DFT (r2SCAN) predicts that V2Co3B2 (Cmmm, #65) has a mean Bader basin volume V_Bader of V of 8.5 Å^3, a mean Bader basin volume V_Bader of Co of 11.7 Å^3 and a mean Bader basin volume V_Bader of B of 8.2 Å^3. r²SCAN+rVV10 gives V(SO4)F3 (Pbcn, #60) an electron density-of-states effective mass of 8.5 m_e, a conduction band effective density of states Nc at 300 K of 6.3e+20 cm⁻³, a ΔE to next CB of 0.00 eV, an effective mass (holes) of 6.9 m_e, a m*_DOS,h of 7.4 m_e and an effective DOS Nv (T = 300 K) of 5e+20 cm⁻³.